DFT results

Task: estimate the r²SCAN result for lithium hydroxide (P4/nmm, No. 129).
Answer: maximum eigenvalue of the hole effective-mass tensor 4.18 m₀, energy separation to the next band at the valence band maximum 0.00 eV, minimum energy separation to the next conduction band for states near the CBM 2.36 eV and minimum splitting between the top two valence bands near the VBM 0.00 eV

Q: What does r²SCAN give for CaPtO3 (Cmcm)?
A: The maximum eigenvalue of the hole effective-mass tensor is 23.828 m₀ and the energy separation to the next band at the valence band maximum is 0.30 eV.

Q: What does r2SCAN+rVV10 give for Li2HfBr6 (C2/m)?
A: The maximum eigenvalue of the hole effective-mass tensor is 8.02 m₀, the energy separation to the next band at the valence band maximum is 0.31 eV, the minimum energy separation to the next conduction band for states near the CBM is 0.11 eV, the minimum splitting between the top two valence bands near the VBM is 0.21 eV, the abs(Ec↑ − Ec↓) is 0.00 eV and the energy separation between the VBM and the opposite-spin valence band edge is 0.00 eV.

Task: estimate the r2SCAN+rVV10 result for Ca3GeS4 (R3m).
Answer: maximum eigenvalue of the hole effective-mass tensor 0.25 m₀, energy separation to the next band at the valence band maximum 2.71 eV, minimum energy separation to the next conduction band for states near the CBM 0.38 eV and minimum splitting between the top two valence bands near the VBM 2.59 eV

Task: estimate the r²SCAN result for ordered In0.5Ga0.5S (P-1, No. 2).
Answer: maximum eigenvalue of the hole effective-mass tensor 8.69 m₀, valence-band DOS effective mass 1.80 m₀, energy separation to the next band at the valence band maximum 1.06 eV, minimum splitting between the top two valence bands near the VBM 0.80 eV and mean valence-band hole mass parallel to the layers 0.31 m₀

Q: What does r²SCAN give for AlTeI (P21/c)?
A: The maximum eigenvalue of the hole effective-mass tensor is 2.39 m₀, the energy separation to the next band at the valence band maximum is 0.02 eV, the minimum energy separation to the next conduction band for states near the CBM is 0.00 eV, the minimum splitting between the top two valence bands near the VBM is 0.00 eV and the average in-plane electron effective mass (r2SCAN) is 0.87 m₀.

Q: What does a calculation of effective masses (r2SCAN on HSE06's structure, without spin-orbit coupling) give for InAlTeO6 (P312)?
A: The maximum eigenvalue of the hole effective-mass tensor is 20.01 m₀, the energy separation to the next band at the valence band maximum is 0.48 eV and the minimum splitting between the top two valence bands near the VBM is 0.01 eV.

Task: estimate the r²SCAN result for SmBiO2S (P3m1).
Answer: maximum eigenvalue of the hole effective-mass tensor 1.76 m₀, valence-band DOS effective mass 1.12 m₀, energy separation to the next band at the valence band maximum 0.50 eV and minimum splitting between the top two valence bands near the VBM 0.39 eV

Task: estimate the r²SCAN result for GeCl2 (P41212).
Answer: maximum eigenvalue of the hole effective-mass tensor 11.25 m₀, energy separation to the next band at the valence band maximum 0.00 eV, minimum energy separation to the next conduction band for states near the CBM 0.00 eV, minimum splitting between the top two valence bands near the VBM 0.00 eV, average effective mass of the heavier carrier (r2SCAN) 0.73 m₀ and r2SCAN ratio of the larger to the smaller of the average electron and hole effective masses 1.17

Task: estimate the r²SCAN result for zinc titanium nitride (Pna2_1, No. 33).
Answer: maximum eigenvalue of the hole effective-mass tensor 9.06 m₀, energy separation to the next band at the valence band maximum 0.08 eV, minimum energy separation to the next conduction band for states near the CBM 0.17 eV, minimum splitting between the top two valence bands near the VBM 0.00 eV, averaged effective mass of the heavier carrier type (electron or hole) 1.66 m₀ and average effective mass m* of the heavier charge carrier relative to that of the lighter one 1.47

Q: What does r2SCAN+rVV10 give for NaCaIBr2 (Cmcm)?
A: The maximum eigenvalue of the hole effective-mass tensor is 20.37 m₀, the energy separation to the next band at the valence band maximum is 0.15 eV, the minimum energy separation to the next conduction band for states near the CBM is 0.04 eV, the minimum splitting between the top two valence bands near the VBM is 0.00 eV, the abs(Ec↑ − Ec↓) is 0.00 eV and the energy separation between the VBM and the opposite-spin valence band edge is 0.00 eV.

Q: What does r2SCAN+rVV10 give for Bi2Br2Ca (R-3m, No. 166) (remark: or more)?
A: The maximum eigenvalue of the hole effective-mass tensor is 50 m₀.